[optB88-vdW//rev-vdW-DF2] adsorbed CH₃CH(CH₃)OH on W(110) (remark: the same calculation in rev-vdW-DF2 missed its lab check): energy of adsorption (negative = exothermic) = -1.09 eV, E_form (ref. CH₄(g), H₂O(g), H₂(g)) = 1.03 eV
[HISS] a regular Al-Sn bond near the interface of amorphous Al2O3 on SnO(001), 0.7 Å into the SnO from interface 1, total charge 0, reaction: Al-Sn + H2 → Al-H + H-Sn (remark: one path at one site in one model; the reactants have a lower arrangement; not checked against measurements): ΔEIS vs. neutral site + H₂(g) = 0.08 eV
[PBEsol on r2SCAN geometries] TaTiN₂ (I4₁/amd), migration of the Cu(N)–Va(N) pair, an ordered alloy (remark: not checked against measurements): vacancy–solute binding energy, positive for attraction = 0.66 eV
[r2SCAN meta-GGA] amorphous InGaZnO₄, O atom (bonded to 1 In, 1 Ga and 2 Zn; 2.77 Å from the defect) at an O vacancy holding one H (charge +1; as H on metal; the missing O was bonded to 1 In, 1 Ga and 2 Zn; nearest metals Ga at 1.9 Å, In at 2.3 Å, Zn at 2.6 Å, Zn at 3.1 Å and In at 3.6 Å) (remark: such values missed their lab check; a learned potential made the glass; includes a lasting rearrangement of the glass): ¹⁷O C_Q = -2.61 MHz, EFG asymmetry parameter η = 0.80
[PBEsol ΔSCF on HSE06 geometries] SiO₂ on the basal planes of 4H-SiC, O atom (bonded to 1 H at 1.03 Å and 2 Si at 1.74 to 1.82 Å; 2.8 Å from the defect's centre; 1.0 Å into the amorphous SiO2 from the interface at the Si face (0001) of 4H-SiC) at interstitial H (charge +1; 3.8 Å into the amorphous SiO2 from the interface at the Si face (0001) of 4H-SiC) in a stack (remark: atoms' shifts narrowly missed their lab check; one small model of the interface; a bond of the stack has broken): O 1s binding energy shift with respect to the same atom without the defect = 2.39 eV, initial-state part of the defect-induced O 1s BE shift (same atom, with vs. without the defect) = 2.19 eV, final-state relaxation contribution to the O 1s BE shift vs. the same atom with no defect = 0.20 eV
[ωB97M-V//ωB97X-D3(BJ)] dissociative ionization of gas-phase MoOCl₄ by electron impact to give MoCl₄⁺ + O + 2e⁻ (remark: not checked against measurements): Eth (thermochemical, 0 K) = 13.31 eV
[r2SCAN-D4//PBE0-D3(BJ)] the gas-phase reaction GeMe3(OMe) → GeHMe3 + HCHO (remark: not checked against measurements): ΔH_298K for the reaction = 133.7 kJ/mol
[a collision-limit estimate on ωB97M-V//PBE0-D3(BJ)] gas-phase reaction SiEt2 → SiEt + Et (remark: not checked against measurements): upper bound on log10(k∞/s⁻¹) at 200 °C = -13.3, upper bound on log10(k∞/s⁻¹) at 300 °C = -7.6, upper bound on log10(k∞/s⁻¹) at 400 °C = -3.5